First-principles data

Within r2SCAN, NaPtIO6 (space group P-31c) is found to have an E_form of -0.8 eV per atom. Ac2ZrP2N6 (space group R-3m) was studied in r2SCAN, where its VB1–VB2 splitting equals 0.65 eV. Co3MnN4 (space group I-42m, no. 121) was studied in r2SCAN, where its principal EFG component Vzz at the Mn site equals 0.23 ×10²¹ V/m², its quadrupole asymmetry parameter for manganese equals 0.00, its Mn quadrupolar coupling constant CQ (absolute value) equals 1.87 MHz, its highest zero-field quadrupole resonance frequency of the Mn nuclei equals 0.560 MHz, its principal EFG component Vzz at the N site equals -0.54 ×10²¹ V/m² and its quadrupole asymmetry parameter for nitrogen equals 0.26. Within r2SCAN, Y3C2 (space group R-3c, no. 167) is found to have a mean atomic volume of 20 Å³/atom.